Simulation summary

## Bi2FeGaO6 [R3]
PBE+U results
mean electron mass: 2.16 m_e

## LaYH6O6 [P-6], (0001)-plane biaxial strain: +1.2%
PBE results
mean electron mass: 0.52 m_e

## PbGeSi2O8 [C2/m]
r2SCAN results
mean electron mass: 0.30 m_e

## tin dioxide [P3121]
LDA results
remark: doubtful: the cell may not be fully relaxed
mean electron mass: 0.23 m_e
experiment: SnO2 (P42/mnm): electron mass 0.3 m_e (density-of-states)

## Al3Ta3N8 [Pm], (001)-plane biaxial strain: -0.75%
PBEsol results
mean electron mass: 0.92 m_e

## vacancy-ordered double perovskite cesium platinum iodide
GLLB-SC results
mean electron mass: 0.41 m_e

## titanium orthosilicate [F-43m]
PBEsol+U results
mean electron mass: 3.35 m_e

## orthorhombic lanthanum dititanate [Cmc21], -2.25% biaxial strain parallel to (001), zero out-of-plane strain
rev-vdW-DF2 results
mean electron mass: 1.38 m_e

## scandium niobate [P-4m2]
PBE results
remark: doubtful
mean electron mass: 0.64 m_e

## In2GaP3 [P3m1], (0001)-plane biaxial strain: +1%
GLLB-SC results
mean electron mass: 0.11 m_e

## Sc3InAl2N6 [Amm2]
PBEsol results
mean electron mass: 0.33 m_e

## LiCuCl2 [R-3m], P = 3 GPa
r2SCAN results
mean electron mass: 0.41 m_e

## Pb2ZnF6 [I4/mmm], at 2.5 GPa
rVV10 results
mean electron mass: 0.84 m_e

## ScGe2SbTe5 [P3m1], -0.75% biaxial strain in the (0001) plane
rev-vdW-DF2 results
remark: doubtful
mean electron mass: 0.46 m_e

## ordered MgS0.5Se0.5 [P-4m2]
AM05 results
mean electron mass: 0.23 m_e

## hydrogen [Cmmm], under +1.5% shear between [010] and [100]
rev-vdW-DF2 results
mean electron mass: 0.84 m_e